DFT results

According to r²SCAN+rVV10//rev-vdW-DF2, the reaction CF* → C* + F* on Ir(211) (remark: not checked against measurements) has a reaction energy at infinite separation of the adsorbed species of -0.34 eV.
According to r²SCAN+rVV10, the reaction O-GaMe2* + O → O-GaMe(CH2)* + OH (hydrogen abstraction by a radical; following O-H* + GaMe3 → O-GaMe2* + CH4; the grafted Ga is bonded to one O and one OH of the surface) on (101) surface of α-cristobalite SiO2 with 4.9 Q³ silanols per nm² (1.63 nm² cell) (remark: not checked against measurements) has a ΔE_rxn (separated reactants → separated products) of -0.20 eV, a ΔE (separated reactants → adsorbed products, before desorption) of -0.53 eV and a gaseous product desorption energy of 0.33 eV.
According to RPBE//rev-vdW-DF2, the reaction MoCp(CO)(NO)* → MoCp(CO)* + NO* on Mo(321) (remark: this method puts whole depositions too far uphill) has a reaction energy at infinite separation of the adsorbed species of -0.56 eV.
According to optB88-vdW//rev-vdW-DF2, the reaction Al(C2H5)2(EtCp)* → Al(C2H5)2* + (EtCp)* on Al-terminated RuAl(100) (remark: this method puts whole depositions too far uphill) has a reaction energy at infinite separation of the adsorbed species of 0.09 eV.
At the rev-vdW-DF2//r²SCAN+rVV10 level, the reaction Ru(tmm)(CO)3 → Ru(tmm)(CO)2* + CO* (Ru(tmm)(CO)3 = tricarbonyl(trimethylenemethane)ruthenium) at a full inhibitor layer of (dimethylamino)trimethylsilane (bound by SiMe3(NMe2) → SiC5H14N* + ½ H2; 2.0 per nm²), less one molecule per cell, on pristine Co(0001) (1.47 nm² cell) (remark: not checked against measurements) shows a final-state energy with products adsorbed, relative to reactants at infinite separation of -3.21 eV.
According to HSE06-D3(BJ)//r²SCAN+rVV10, the reaction [C2H3O2]* + Hf(MeCp)2Me2 → Me* + [C2H3O2]Hf(MeCp)2Me* (Hf(MeCp)2Me2 = dimethylbis(methylcyclopentadienyl)hafnium) at a full inhibitor layer of acetic acid (bound by AcOH + OH* → C2H3O2* + H2O; 6.7 per nm²) on amorphous HfO2 surface with an OH density of 6.7 nm⁻² (1.19 nm² cell) (remark: not checked against measurements; one patch of a glass that a learned potential made; other bonds change too) has a final-state energy with products adsorbed, relative to reactants at infinite separation of 0.88 eV.
According to optB88-vdW//r²SCAN+rVV10, the reaction Mo(CO)6 → Mo(CO)5* + CO* at a full inhibitor layer of benzotriazole (bound by benzotriazole → C6H5N3*; 2.0 per nm²), less one molecule per cell, on pristine W(110) (1.48 nm² cell) (remark: not checked against measurements; other bonds change too) has a final-state energy with products adsorbed, relative to reactants at infinite separation of -4.84 eV.
At the optB88-vdW//r²SCAN+rVV10 level, the reaction O-[C4H12NSi]* + Hf(NMe2)4 → O-Hf(NMe2)3* + [C4H12NSi]NMe2 (Hf(NMe2)4 = tetrakis(dimethylamido)hafnium) at a full inhibitor layer of bis(dimethylamino)dimethylsilane (bound by SiMe2(NMe2)2 + H* → SiC4H12N* + C2H7N; 1.8 per nm²), less one molecule per cell, on amorphous Al2O3 surface with an OH density of 7.2 nm⁻² (1.11 nm² cell) (remark: not checked against measurements; one patch of a glass that a learned potential made; the slab has a lower form) shows a final-state energy with products adsorbed, relative to reactants at infinite separation of -0.34 eV and a ΔE_rxn (separated reactants → separated products) of -0.09 eV.
According to optB88-vdW//r²SCAN+rVV10, the reaction Mo(NtBu)2(NMe2)2 → Mo(NtBu)2(NMe2)* + NMe2* (Mo(NtBu)2(NMe2)2 = bis(tert-butylimido)bis(dimethylamido)molybdenum) on amorphous TiO2 surface with an OH density of 4.1 nm⁻² (1.46 nm² cell) (remark: not checked against measurements; one patch of a glass that a learned potential made) has a final-state energy with products adsorbed, relative to reactants at infinite separation of -1.66 eV.
According to optB88-vdW//rev-vdW-DF2, the reaction C2H5* + O* → C2H4* + OH* on Ru(0001) (remark: not checked against measurements) has a reaction energy at infinite separation of the adsorbed species of 0.35 eV.
According to optB88-vdW//rev-vdW-DF2, the splitting of surface-bound C2H6 into 2 surface-bound CH3 fragments on silicon-terminated CoSi2(111) (remark: not checked against measurements) has a reaction energy at infinite separation of the adsorbed species of -0.27 eV.
According to RPBE//r²SCAN+rVV10, the reaction C (second layer) + Si (top layer) → C (top layer) + Si (second layer) (direct exchange between the top two layers; the two bonded atoms swap places directly, with no adatom or vacancy to help) on Si(001)-(2×1)-H surface with the in-plane lattice strained −3.0% from its unstrained value (2.22 nm² cell) (remark: not checked against measurements) has a net energy change on reaction, ΔE of -0.22 eV.
At the RPBE//rev-vdW-DF2 level, SiH2F2* → SiH2F* + F* on the Si-terminated tetragonal WSi2(112) surface (remark: not checked against measurements) shows a reaction energy at infinite separation of the adsorbed species of -0.97 eV.
According to RPBE//rev-vdW-DF2, breakdown of SiI2CH2CHCH2 already adsorbed on Co/Si-terminated CoSi(100) into CH2CHCH2* and SiI2* (remark: not checked against measurements; a pose with a barely broken bond is lower) has a reaction energy at infinite separation of the adsorbed species of -0.18 eV.
According to r²SCAN+rVV10//rev-vdW-DF2, the reaction NO* → N* + O* on Si-terminated ZrSi2(021) (axes c < a < b) (remark: not checked against measurements; the surface itself rearranges) has a reaction energy at infinite separation of the adsorbed species of -3.33 eV.
According to optB88-vdW//rev-vdW-DF2, the reaction Ni(Me-amd)* → Ni* + Me-amd* on Si-terminated NiSi2(111) (Me-amd: N,N'-dimethylacetamidinate) (remark: this method puts whole depositions too far uphill) has a reaction energy at infinite separation of the adsorbed species of 0.41 eV.